DFT results

[WO$_4$]²⁻(aq) + C$_4$H$_6$O$_6$(aq) ⇌ [WO$_2$(C$_4$H$_3$O$_6$)(OH)(H$_2$O)]²⁻(aq), ligand, in any protonation state: L-tartrate
functional: ωB97M-V/SMD//B3LYP-D4 with no outer waters
remark: not checked against measurements, and ωB97M-V/SMD's mean absolute error on binding constants is 8.1 log units
log K at 25 °C: 13.4
Δ$_r$G⦵(25 °C): -76.7 kJ mol⁻¹

binding of neutral C4H6O6 to [NbO(OH)3(H2O)2] in water yielding [Nb(C4H4O6)(OH)3(H2O)] and 2 H2O, ligand, in any protonation state: L-tartrate
functional: LC-ωPBE-D3(BJ)/SMD//B3LYP-D4 with no outer waters
remark: not checked against measurements, and ωB97M-V/SMD's mean absolute error on binding constants is 8.1 log units
log K at 25 °C: 7.5

reaction of [TaO(OH)$_3$(H$_2$O)$_2$] with C$_5$H$_2$F$_6$O$_2$ in water to give [Ta(C$_5$HF$_6$O$_2$)(OH)$_4$] and 2 H$_2$O, ligand, in any protonation state: hexafluoroacetylacetonate
functional: r2SCAN-D4/SMD//B3LYP-D4 with no outer waters
remark: not checked against measurements, and ωB97M-V/SMD's mean absolute error on binding constants is 8.1 log units
log K at 25 °C: 9.6

reaction of [Ti(OH)$_4$(H$_2$O)$_2$] with C$_2$H$_5$NO$_2$ in water to give [Ti(C$_2$H$_4$NO$_2$)(OH)$_3$(H$_2$O)] and 2 H$_2$O, ligand, in any protonation state: glycinate
functional: LC-ωPBE-D3(BJ)/SMD//B3LYP-D4 with no outer waters
remark: not checked against measurements, and ωB97M-V/SMD's mean absolute error on binding constants is 8.1 log units
log K at 25 °C: 9.8

complexation equilibrium [CrO$_2$(OH)$_2$] + H⁺ + Cl⁻ ⇌ [CrO$_2$Cl(OH)] + H$_2$O in aqueous medium
functional: LC-ωPBE-D3(BJ)/SMD//B3LYP-D4 with no outer waters and a literature proton hydration energy
remark: not checked against measurements, and ωB97M-V/SMD's mean absolute error on binding constants is 8.1 log units
log K at 25 °C: 4.8

ligand-exchange equilibrium [MoO$_2$(C$_2$H$_4$NO$_2$)(OH)(H$_2$O)] + C$_2$H$_5$NO$_2$ ⇌ [MoO$_2$(C$_2$H$_4$NO$_2$)(C$_2$H$_5$NO$_2$)(OH)] + H$_2$O in water, ligand, in any protonation state: glycinate
functional: PBE0-D3(BJ)/SMD//B3LYP-D4 with 12 explicit outer waters
remark: not checked against measurements, and ωB97M-V/SMD's mean absolute error on binding constants is 1.8 log units
log K at 25 °C: 1.6

reaction of [WO(O$_2$)(OH)$_2$(H$_2$O)$_2$] with H$_2$O$_2$ in water to give [WO(O$_2$)$_2$(H$_2$O)$_2$] and 2 H$_2$O, ligand, in any protonation state: peroxide
functional: ωB97M-V/C-PCM//B3LYP-D4 with no outer waters
remark: not checked against measurements, and ωB97M-V/SMD's mean absolute error on binding constants is 8.1 log units
log K at 25 °C: 0.4

complexation equilibrium [TiCl(OH)$_3$(H$_2$O)$_2$] + H⁺ + Cl⁻ ⇌ [TiOCl$_2$(H$_2$O)$_3$] + H$_2$O in aqueous medium
functional: ωB97M-V/C-PCM//B3LYP-D4 with no outer waters and a literature proton hydration energy
remark: not checked against measurements, and ωB97M-V/SMD's mean absolute error on binding constants is 8.1 log units; a structure keeps a stray imaginary mode
log K at 25 °C: -0.6

complexation equilibrium [HfCl(OH)$_3$(H$_2$O)$_2$] + H⁺ + Cl⁻ ⇌ [HfCl$_2$(OH)$_2$(H$_2$O)$_2$] + H$_2$O in aqueous medium
functional: DLPNO-CCSD(T)/CBS//B3LYP-D4 plus ωB97M-V/SMD solvation with no outer waters and a literature proton hydration energy
remark: not checked against measurements, and ωB97M-V/SMD's mean absolute error on binding constants is 8.1 log units
log K at 25 °C: 9.1

the aqueous equilibrium [Ge(OH)4] + C2H2O4 ⇌ [Ge(C2O4)(OH)2(H2O)2], ligand, in any protonation state: oxalate
functional: ωB97M-V/SMD//B3LYP-D4 with no outer waters
remark: not checked against measurements, and ωB97M-V/SMD's mean absolute error on binding constants is 8.1 log units
log K at 25 °C: -2.1
Δ$_r$G⦵(25 °C): 12.1 kJ mol⁻¹

the aqueous equilibrium [Ti(OH)4(H2O)2] + C2F3O2⁻ + H⁺ ⇌ [TiO(C2F3O2)(OH)(H2O)3] + H2O, ligand, in any protonation state: trifluoroacetate
functional: DLPNO-CCSD(T)/CBS//B3LYP-D4 plus ωB97M-V/SMD solvation with no outer waters and a literature proton hydration energy
remark: not checked against measurements, and ωB97M-V/SMD's mean absolute error on binding constants is 8.1 log units
log K at 25 °C: 12.9

substitution step from [NbO(OH)4(H2O)]⁻ to [NbO(H3SiO4)(OH)3(H2O)]⁻ in water (H4SiO4 consumed, H2O released), ligand, in any protonation state: silicate
functional: ωB97M-V/SMD//B3LYP-D4 with 12 explicit outer waters
remark: not checked against measurements, and ωB97M-V/SMD's mean absolute error on binding constants is 1.8 log units
log K at 25 °C: 1.8
Δ$_r$G⦵(25 °C): -10.0 kJ mol⁻¹

ligand-exchange equilibrium [TeO(HO$_2$)$_2$(OH)$_3$]⁻ + H$_2$O$_2$ ⇌ [TeO(HO$_2$)$_3$(OH)$_2$]⁻ + H$_2$O in water, ligand, in any protonation state: peroxide
functional: ωB97M-V/SMD//B3LYP-D4 with 12 explicit outer waters plus a DLPNO-CCSD(T) correction found without them
remark: not checked against measurements, and ωB97M-V/SMD's mean absolute error on binding constants is 1.8 log units
log K at 25 °C: -4.8

reaction of [MoO$_2$(OH)$_2$(H$_2$O)] with C$_6$H$_8$O$_7$ in water to give [MoO$_2$(C$_6$H$_7$O$_7$)(OH)] and 2 H$_2$O, ligand, in any protonation state: citrate
functional: PBE0-D3(BJ)/SMD//B3LYP-D4 with no outer waters
remark: not checked against measurements, and ωB97M-V/SMD's mean absolute error on binding constants is 8.1 log units
log K at 25 °C: 4.4

reaction of [TaO(OH)$_3$(H$_2$O)$_2$] with C$_3$H$_6$O$_3$ in water to give [Ta(C$_3$H$_4$O$_3$)(OH)$_3$(H$_2$O)] and 2 H$_2$O, ligand, in any protonation state: L-lactate
functional: LC-ωPBE-D3(BJ)/SMD//B3LYP-D4 with no outer waters
remark: not checked against measurements, and ωB97M-V/SMD's mean absolute error on binding constants is 8.1 log units
log K at 25 °C: 10.9

ligand-exchange equilibrium [TeO(OH)$_5$]⁻ + H$_2$O$_2$ ⇌ [TeO(HO$_2$)(OH)$_4$]⁻ + H$_2$O in water, ligand, in any protonation state: peroxide
functional: r2SCAN-D4/SMD//B3LYP-D4 with no outer waters
remark: not checked against measurements, and ωB97M-V/SMD's mean absolute error on binding constants is 8.1 log units
log K at 25 °C: 1.1